Computed values

Crystal  System  Method  Remark  Quadrupole interaction constant eQV_zz/h for zirconium-91 [MHz]  Spin density integrated over the atom's Voronoi cell [electrons]
monoclinic ZrO2  vacancy–Ge defect pair (VO–GeZr), charge +1, spin 1/2, on the O site with 3 Zr at a mean 2.09 Å, about C1 symmetry, nucleus: Zr with 7 O at 2.06 to 2.28 Å, 3.72 Å from the atom with the most spin  r2SCAN on HSE06 geometries  this charge is never the stable one  -20.6  0.005